{"compound": "underdense amorphous InGaZnO4 of density 4.75 g/cm³", "system": "In atom (neighbours O at 2.05, 2.07, 2.09 and 2.10 Å; nearest metal Ga at 3.17 Å; 4.37 Å from the defect) at an O vacancy (charge +1; the missing O was bonded to 1 In and 2 Ga; nearest metals In at 1.7 Å, Ga at 1.8 Å, Ga at 2.3 Å, Ga at 3.2 Å and Ga at 3.6 Å)", "method": "r2SCAN meta-GGA", "remark": "not checked against measurements; a learned potential made the glass; this method's Ga and In couplings were 30 to 70% too small in two measured radicals; the isotropic part lacks core polarization; this form is never the stable one in HSE06", "isotropic ¹¹⁵In hyperfine coupling [MHz]": 72.8, "principal ¹¹⁵In hyperfine value (smallest in size) [MHz]": 70.7, "principal ¹¹⁵In hyperfine value (middle in size) [MHz]": 70.8, "principal ¹¹⁵In hyperfine value (largest in size) [MHz]": 77.0}